DFT results

[SevenNet-0 (machine-learned potential)] La3InO3 (C2/m), neutral V_O (site 3 of 3), 28-atom supercell, referenced to the pure elements: defect formation energy = 5.73 eV